DFT results

GaKH2 in P3121 by DFT-r2SCAN → density 2.53 g/cc, cohesive energy per atom 2.35 eV/atom